First-principles data

Crystal & System & Theory & Remark & Result \\
\hline
neutral K atom interacting with a neutral Rh atom in vacuum & lowest electronic state found, the interaction energy over the bare nuclei's repulsion & scalar-relativistic r²SCAN & not checked against measurements & screening function Φ(R = 2 Å) -2.94e-05; screening function Φ(R = 2.2 Å) -0.000122 \\
neutral Ni atom interacting with a neutral Mo atom in vacuum & lowest electronic state found, the interaction energy over the bare nuclei's repulsion & scalar-relativistic r²SCAN & not checked against measurements & screening function Φ(R = 1.2 Å) 0.00275; screening function Φ(R = 1.3 Å) 0.00176; screening function Φ(R = 1.4 Å) 0.00109; screening function Φ(R = 1.5 Å) 0.000637; screening function Φ(R = 1.6 Å) 0.000338; screening function Φ(R = 1.8 Å) 1.2e-05 \\
neutral Ti atom interacting with a neutral Re atom in vacuum & lowest electronic state found, the interaction energy over the bare nuclei's repulsion & scalar-relativistic r²SCAN & not checked against measurements & screening function Φ(R = 0.7 Å) 0.0192; screening function Φ(R = 0.8 Å) 0.0125; screening function Φ(R = 0.9 Å) 0.00811 \\
homonuclear pair of neutral lithium atoms in isolation & lowest electronic state found, the interaction energy over the bare nuclei's repulsion & scalar-relativistic r²SCAN & not checked against measurements & screening function Φ(R = 0.05 Å) 0.781; screening function Φ(R = 0.07 Å) 0.712; screening function Φ(R = 0.1 Å) 0.627; screening function Φ(R = 0.125 Å) 0.571; screening function Φ(R = 0.15 Å) 0.523; screening function Φ(R = 0.2 Å) 0.449 \\